Relaxed structures from a DFT study of COOH adsorbed on Rh(111) precovered with 2.5 Me-amd per nm²

They can include metastable forms and reference structures, such as a clean host or a free molecule. Learned potentials proposed many of the starting structures, and made any amorphous part.

A slab (C17H37N8O2Rh100), relaxed in rev-vdW-DF2 with the first 50 atoms held:
164
Lattice="13.4753 0 0 -6.7377 11.67 0 0 0 25" pbc="T T F"
Rh 0 1.556 6
Rh 2.695 1.556 6
Rh 5.39 1.556 6
Rh 8.085 1.556 6
Rh 10.78 1.556 6
Rh -1.347 3.89 6
Rh 1.348 3.89 6
Rh 4.043 3.89 6
Rh 6.738 3.89 6
Rh 9.433 3.89 6
Rh -2.695 6.224 6
Rh 0 6.224 6
Rh 2.695 6.224 6
Rh 5.39 6.224 6
Rh 8.085 6.224 6
Rh -4.043 8.558 6
Rh -1.347 8.558 6
Rh 1.348 8.558 6
Rh 4.043 8.558 6
Rh 6.738 8.558 6
Rh -5.39 10.892 6
Rh -2.695 10.892 6
Rh 0 10.892 6
Rh 2.695 10.892 6
Rh 5.39 10.892 6
Rh 1.348 0.778 8.2
Rh 4.043 0.778 8.2
Rh 6.738 0.778 8.2
Rh 9.433 0.778 8.2
Rh 12.128 0.778 8.2
Rh 0 3.112 8.2
Rh 2.695 3.112 8.2
Rh 5.39 3.112 8.2
Rh 8.085 3.112 8.2
Rh 10.78 3.112 8.2
Rh -1.347 5.446 8.2
Rh 1.348 5.446 8.2
Rh 4.043 5.446 8.2
Rh 6.738 5.446 8.2
Rh 9.433 5.446 8.2
Rh -2.695 7.78 8.2
Rh 0 7.78 8.2
Rh 2.695 7.78 8.2
Rh 5.39 7.78 8.2
Rh 8.085 7.78 8.2
Rh -4.043 10.114 8.2
Rh -1.347 10.114 8.2
Rh 1.348 10.114 8.2
Rh 4.043 10.114 8.2
Rh 6.738 10.114 8.2
Rh 0.005 0 10.342
Rh 2.697 4.67 10.342
Rh -4.037 7.001 10.338
Rh 1.341 11.664 10.342
Rh 2.709 0.007 10.409
Rh 5.383 0.003 10.391
Rh 10.778 0.013 10.373
Rh 1.363 2.328 10.373
Rh 4.047 2.333 10.375
Rh 6.727 2.328 10.37
Rh 9.432 2.332 10.375
Rh 12.119 2.331 10.377
Rh -0.005 4.683 10.381
Rh 5.394 4.681 10.375
Rh 8.098 4.655 10.37
Rh 10.772 4.665 10.372
Rh -1.332 7 10.389
Rh 1.345 7.004 10.372
Rh 4.056 6.993 10.368
Rh 6.74 6.998 10.372
Rh -2.691 9.337 10.352
Rh 0.008 9.323 10.39
Rh 2.689 9.325 10.377
Rh 5.402 9.33 10.372
Rh 8.075 9.329 10.376
Rh 8.074 1.547 12.503
Rh 0.006 1.556 12.507
Rh -1.324 3.9 12.507
Rh 1.356 3.896 12.504
Rh 4.041 3.913 12.508
Rh 6.742 3.886 12.499
Rh -2.703 6.22 12.512
Rh 2.709 6.211 12.497
Rh 8.106 6.21 12.495
Rh -4.069 8.526 12.495
Rh 4.035 8.573 12.5
Rh -5.41 10.894 12.512
Rh 0.027 10.9 12.505
Rh 2.688 10.898 12.505
Rh 5.388 10.896 12.506
Rh 5.389 1.559 12.633
Rh 9.447 3.881 12.646
Rh 5.393 6.23 12.643
Rh -1.387 8.582 12.643
Rh 6.725 8.553 12.648
Rh -2.715 10.868 12.579
Rh 2.706 1.565 12.651
Rh 10.786 1.566 12.652
Rh 0.006 6.233 12.655
Rh 1.354 8.552 12.65
C -1.915 9.119 14.46
N 5.247 1.543 14.668
N 2.916 1.589 14.687
N 10.699 1.721 14.695
N 9.55 3.752 14.688
N 0.177 6.345 14.727
N 5.49 6.36 14.686
N 1.491 8.268 14.688
N 6.687 8.361 14.683
O -2.494 10.22 14.669
H 7.325 1.755 14.807
H 0.86 1.924 14.825
H 4.138 4.768 14.821
H 8.257 5.389 14.798
H 7.49 10.284 14.812
H 4.747 11.456 14.812
H -1.135 4.736 14.944
H 2.211 10.215 14.892
H -1.172 7.557 15.189
C 4.085 1.445 15.322
C 10.188 2.775 15.342
C 1.076 7.172 15.312
C 6.185 7.304 15.331
C 6.486 1.379 15.419
C 4.906 5.258 15.445
C 2.267 9.255 15.432
C 7.387 9.389 15.449
C 11.3 0.646 15.478
C 1.689 1.598 15.476
H 0.514 4.378 15.506
C 8.956 4.842 15.454
C -0.264 5.163 15.469
O -1.699 8.339 15.529
H 3.338 8.979 15.497
H 6.69 0.315 15.65
H 5.656 4.485 15.701
H -5.065 9.079 15.735
H 9.71 5.573 15.807
H 1.432 0.596 15.865
H 12.274 0.935 15.917
H 10.632 0.301 16.289
H 1.748 2.305 16.324
H 8.377 4.473 16.32
H 6.479 1.956 16.361
H 4.41 5.603 16.37
H 1.863 9.416 16.448
H 6.828 9.687 16.355
H -0.575 5.413 16.501
C 1.558 6.862 16.712
C 4.11 1.153 16.807
C 10.34 2.866 16.846
H 1.697 5.781 16.836
C 6.427 7.179 16.822
H 2.514 7.354 16.918
H 4.873 0.396 17.025
H 7.422 7.558 17.083
H 3.15 0.763 17.157
H 11.258 2.369 17.181
H 10.381 3.91 17.177
H 6.366 6.137 17.151
H 4.348 2.057 17.393
H 9.493 2.383 17.363
H 5.689 7.761 17.401
H 0.83 7.197 17.471

A slab (C17H37N8O2Rh100), relaxed in rev-vdW-DF2 with the first 50 atoms held:
164
Lattice="13.4753 0 0 -6.7377 11.67 0 0 0 25" pbc="T T F"
Rh 0 1.556 6
Rh 2.695 1.556 6
Rh 5.39 1.556 6
Rh 8.085 1.556 6
Rh 10.78 1.556 6
Rh -1.347 3.89 6
Rh 1.348 3.89 6
Rh 4.043 3.89 6
Rh 6.738 3.89 6
Rh 9.433 3.89 6
Rh -2.695 6.224 6
Rh 0 6.224 6
Rh 2.695 6.224 6
Rh 5.39 6.224 6
Rh 8.085 6.224 6
Rh -4.043 8.558 6
Rh -1.347 8.558 6
Rh 1.348 8.558 6
Rh 4.043 8.558 6
Rh 6.738 8.558 6
Rh -5.39 10.892 6
Rh -2.695 10.892 6
Rh 0 10.892 6
Rh 2.695 10.892 6
Rh 5.39 10.892 6
Rh 1.348 0.778 8.2
Rh 4.043 0.778 8.2
Rh 6.738 0.778 8.2
Rh 9.433 0.778 8.2
Rh 12.128 0.778 8.2
Rh 0 3.112 8.2
Rh 2.695 3.112 8.2
Rh 5.39 3.112 8.2
Rh 8.085 3.112 8.2
Rh 10.78 3.112 8.2
Rh -1.347 5.446 8.2
Rh 1.348 5.446 8.2
Rh 4.043 5.446 8.2
Rh 6.738 5.446 8.2
Rh 9.433 5.446 8.2
Rh -2.695 7.78 8.2
Rh 0 7.78 8.2
Rh 2.695 7.78 8.2
Rh 5.39 7.78 8.2
Rh 8.085 7.78 8.2
Rh -4.043 10.114 8.2
Rh -1.347 10.114 8.2
Rh 1.348 10.114 8.2
Rh 4.043 10.114 8.2
Rh 6.738 10.114 8.2
Rh 9.428 2.338 10.344
Rh 0 9.333 10.343
Rh 8.084 9.335 10.338
Rh 2.693 -0.001 10.372
Rh 10.78 0.005 10.371
Rh 1.357 2.324 10.368
Rh 4.033 2.333 10.388
Rh 6.728 2.332 10.351
Rh -1.348 2.351 10.375
Rh -2.688 4.659 10.373
Rh 0.005 4.663 10.377
Rh 2.718 4.653 10.386
Rh 5.397 4.683 10.39
Rh 8.077 4.68 10.394
Rh -1.337 6.991 10.374
Rh 1.34 6.987 10.38
Rh 4.055 7.002 10.375
Rh 6.739 7.001 10.365
Rh 9.425 6.989 10.377
Rh -2.698 9.345 10.374
Rh 2.693 9.347 10.375
Rh 5.388 9.349 10.367
Rh -1.359 11.664 10.374
Rh 1.361 11.663 10.373
Rh 6.721 11.667 10.373
Rh 5.42 1.52 12.498
Rh -0.009 1.556 12.5
Rh 8.097 1.556 12.511
Rh 10.772 1.578 12.506
Rh 1.352 3.883 12.501
Rh 9.419 3.877 12.518
Rh -2.715 6.243 12.504
Rh 2.69 6.226 12.51
Rh 4.026 8.548 12.499
Rh -4.052 8.567 12.507
Rh -1.352 8.561 12.506
Rh 1.343 8.555 12.513
Rh 6.745 8.583 12.493
Rh -5.408 10.88 12.501
Rh 0.007 10.88 12.505
Rh 2.69 1.539 12.628
Rh -1.353 3.899 12.649
Rh 4.037 3.893 12.6
Rh 6.729 3.855 12.636
Rh 8.083 6.232 12.639
Rh 5.403 6.264 12.631
Rh -2.697 10.893 12.648
Rh 5.382 10.891 12.637
Rh -0.012 6.224 12.659
Rh 2.703 10.89 12.651
C 6.021 3.567 14.441
N 2.699 1.38 14.661
O 4.798 3.636 14.703
N -1.282 4.043 14.692
N -0.117 6.065 14.7
N 7.929 6.367 14.672
N 5.603 6.504 14.659
N 5.223 10.83 14.681
N 2.894 10.944 14.688
N -2.788 11.081 14.686
H 10.914 2.39 14.796
H 1.296 2.926 14.772
H 9.959 5.889 14.819
H 3.543 6.198 14.821
H 0.693 7.99 14.811
H -1.944 9.173 14.821
H 7.261 10.361 14.785
H 0.816 10.784 14.807
H 7.746 3.276 15.092
C 3.393 0.449 15.322
C -0.645 5.02 15.348
C 6.769 6.568 15.307
C 4.065 10.962 15.335
C 2.03 2.427 15.428
C 4.364 6.629 15.42
C 6.461 10.733 15.448
C 11.579 2.967 15.463
O 6.849 3.331 15.495
C 9.159 6.306 15.453
C 0.472 7.146 15.486
C -2.164 10.028 15.482
C 1.664 11.04 15.466
H 4.106 7.689 15.616
H 0.054 0.047 15.835
H 8.218 0.395 15.842
H 2.739 3.193 15.787
H -3.981 7.308 15.786
H -1.145 2.26 15.865
H -1.209 10.349 15.938
H 1.426 6.849 15.961
H 1.474 2.011 16.289
H 10.963 3.349 16.297
H 9.055 5.649 16.337
H -0.217 7.514 16.268
H -2.837 9.665 16.281
H 6.376 10.024 16.291
H 1.652 10.334 16.317
H 4.401 6.07 16.371
C 3.548 0.585 16.822
C 6.781 6.861 16.791
C 4.068 11.142 16.839
C -0.524 4.942 16.855
H 3.661 1.641 17.096
H 7.705 7.372 17.084
H 5.936 7.5 17.072
H 4.429 0.047 17.184
H 9.999 0.146 17.151
H -0.476 3.901 17.194
H 0.378 5.454 17.208
H 5.016 11.563 17.19
H -1.392 5.414 17.349
H 2.666 0.188 17.355
H 6.708 5.927 17.374
H 3.914 10.18 17.358

A slab (C17H37N8O2Rh100), relaxed in rev-vdW-DF2 with the first 50 atoms held:
164
Lattice="13.4753 0 0 -6.7377 11.67 0 0 0 25" pbc="T T F"
Rh 0 1.556 6
Rh 2.695 1.556 6
Rh 5.39 1.556 6
Rh 8.085 1.556 6
Rh 10.78 1.556 6
Rh -1.347 3.89 6
Rh 1.348 3.89 6
Rh 4.043 3.89 6
Rh 6.738 3.89 6
Rh 9.433 3.89 6
Rh -2.695 6.224 6
Rh 0 6.224 6
Rh 2.695 6.224 6
Rh 5.39 6.224 6
Rh 8.085 6.224 6
Rh -4.043 8.558 6
Rh -1.347 8.558 6
Rh 1.348 8.558 6
Rh 4.043 8.558 6
Rh 6.738 8.558 6
Rh -5.39 10.892 6
Rh -2.695 10.892 6
Rh 0 10.892 6
Rh 2.695 10.892 6
Rh 5.39 10.892 6
Rh 1.348 0.778 8.2
Rh 4.043 0.778 8.2
Rh 6.738 0.778 8.2
Rh 9.433 0.778 8.2
Rh 12.128 0.778 8.2
Rh 0 3.112 8.2
Rh 2.695 3.112 8.2
Rh 5.39 3.112 8.2
Rh 8.085 3.112 8.2
Rh 10.78 3.112 8.2
Rh -1.347 5.446 8.2
Rh 1.348 5.446 8.2
Rh 4.043 5.446 8.2
Rh 6.738 5.446 8.2
Rh 9.433 5.446 8.2
Rh -2.695 7.78 8.2
Rh 0 7.78 8.2
Rh 2.695 7.78 8.2
Rh 5.39 7.78 8.2
Rh 8.085 7.78 8.2
Rh -4.043 10.114 8.2
Rh -1.347 10.114 8.2
Rh 1.348 10.114 8.2
Rh 4.043 10.114 8.2
Rh 6.738 10.114 8.2
Rh 5.394 0.004 10.342
Rh 2.698 4.669 10.342
Rh 5.394 9.333 10.345
Rh 10.783 0 10.371
Rh 1.357 2.328 10.372
Rh 4.029 2.328 10.374
Rh 9.447 2.334 10.368
Rh 12.122 2.326 10.375
Rh 6.741 2.353 10.38
Rh -2.701 4.679 10.358
Rh -0.004 4.682 10.374
Rh 5.394 4.668 10.373
Rh 8.071 4.669 10.387
Rh -1.361 6.994 10.407
Rh 1.338 6.997 10.376
Rh 4.061 6.994 10.38
Rh 6.735 6.991 10.393
Rh 9.427 7.005 10.354
Rh -5.385 9.349 10.374
Rh -2.683 9.327 10.37
Rh -0.012 9.327 10.368
Rh 2.694 9.348 10.377
Rh -6.727 11.661 10.368
Rh -4.042 11.668 10.372
Rh 1.363 11.662 10.37
Rh 5.386 1.543 12.508
Rh -0.018 1.569 12.505
Rh 8.058 1.559 12.503
Rh -1.35 3.882 12.501
Rh 1.345 3.894 12.505
Rh 4.017 3.883 12.501
Rh 9.432 3.868 12.495
Rh 2.7 6.221 12.508
Rh -4.041 8.587 12.495
Rh 1.378 8.569 12.503
Rh 4.054 8.559 12.509
Rh 6.734 8.565 12.513
Rh -2.673 10.893 12.498
Rh -0.005 10.904 12.509
Rh 5.397 10.881 12.501
Rh 2.68 1.549 12.647
Rh 10.774 1.55 12.638
Rh 6.724 3.886 12.647
Rh -2.699 6.202 12.579
Rh 0.017 6.24 12.64
Rh 8.131 6.244 12.65
Rh -1.323 8.566 12.63
Rh -5.399 10.899 12.644
Rh 5.394 6.211 12.664
Rh 2.697 10.901 12.651
C 8.877 6.399 14.462
N 2.582 1.392 14.683
N 10.702 1.409 14.676
N 6.557 3.959 14.698
N 5.396 5.979 14.73
O -3.364 6.269 14.677
N -0.081 6.406 14.678
N -1.242 8.432 14.666
H -2.52 10.089 14.739
N -5.381 11.079 14.683
N 2.763 11.079 14.689
H 8.038 2.488 14.818
H 3.444 3.292 14.803
H 11.451 3.359 14.797
H 0.758 4.491 14.78
H 1.407 9.491 14.81
H 6.711 9.514 14.778
H 4.511 7.86 14.915
H 7.172 6.66 15.194
C 2.018 0.369 15.335
C 10.174 0.37 15.332
C 5.824 4.856 15.349
C -0.666 7.421 15.324
C 11.363 2.464 15.437
C -1.962 9.442 15.437
C 3.249 2.427 15.461
C 7.252 2.923 15.459
C 0.477 5.31 15.464
O 8.109 6.661 15.536
C 4.553 6.911 15.477
C 2.079 10.057 15.476
C 7.383 10.066 15.459
H 3.511 6.547 15.572
H -1.087 2.175 15.741
H 6.58 2.094 15.753
H 4.226 2.083 15.851
H 2.782 9.332 15.929
H 8.066 9.325 15.913
H 1.393 5.609 16.01
H -1.279 10.098 16.011
H -2.696 8.985 16.125
H -0.255 4.904 16.186
H 6.751 10.516 16.247
H 2.63 2.783 16.305
H 10.785 2.76 16.331
H 1.458 10.499 16.276
H 7.746 3.336 16.356
H 4.953 7.129 16.484
C 2.142 0.302 16.843
C 10.343 0.284 16.835
C 5.518 4.674 16.819
C -0.694 7.418 16.836
H 4.473 4.939 17.028
H 11.306 0.708 17.144
H 5.677 3.64 17.137
H 3.124 0.668 17.168
H -1.604 6.905 17.19
H -0.705 8.437 17.238
H -4.712 10.947 17.209
H 3.566 10.915 17.18
H 1.377 0.927 17.335
H 0.175 6.899 17.255
H 9.55 0.842 17.361
H 6.159 5.324 17.438
